DFT results

C₁₃H₁₈N₄O₃ (space group C2/c); r2SCAN+rVV10; ⟨V_Bader⟩(C): 9.4 Å^3; ⟨V_Bader⟩(H): 4.9 Å^3; ⟨V_Bader⟩(O): 18.7 Å^3; ⟨V_Bader⟩(N): 14.7 Å^3
YRhSi3 (space group Cmmm); r2SCAN meta-GGA; ⟨V_Bader⟩(Y): 15.0 Å^3; ⟨V_Bader⟩(Rh): 21.7 Å^3; ⟨V_Bader⟩(Si): 17.2 Å^3
GdYSe2F2 (space group P4mm); r2SCAN meta-GGA; ⟨V_Bader⟩(Gd): 15.3 Å^3; ⟨V_Bader⟩(Y): 13.6 Å^3; ⟨V_Bader⟩(Se): 27.6 Å^3; ⟨V_Bader⟩(F): 11.9 Å^3
SnPdBiO₆ (space group P3̄1c); r2SCAN meta-GGA; ⟨V_Bader⟩(Bi): 15.8 Å^3; ⟨V_Bader⟩(Pd): 10.7 Å^3; ⟨V_Bader⟩(Sn): 10.0 Å^3; ⟨V_Bader⟩(O): 12.9 Å^3
Na₃AlH₂P₂O₉ (space group C2/m); r2SCAN meta-GGA; ⟨V_Bader⟩(Na): 8.4 Å^3; ⟨V_Bader⟩(Al): 3.2 Å^3; ⟨V_Bader⟩(H): 2.1 Å^3; ⟨V_Bader⟩(P): 2.8 Å^3; ⟨V_Bader⟩(O): 16.3 Å^3
BaMgAg2 (space group R-3m); r2SCAN meta-GGA; ⟨V_Bader⟩(Ba): 32.1 Å^3; ⟨V_Bader⟩(Mg): 11.1 Å^3; ⟨V_Bader⟩(Ag): 35.7 Å^3
Mn3Pd5 (space group Cmmm); r2SCAN meta-GGA; ⟨V_Bader⟩(Mn): 11.2 Å^3; ⟨V_Bader⟩(Pd): 17.0 Å^3
CaZn2As2 (space group P-3m1); r2SCAN meta-GGA; ⟨V_Bader⟩(Ca): 13.9 Å^3; ⟨V_Bader⟩(Zn): 15.1 Å^3; ⟨V_Bader⟩(As): 30.0 Å^3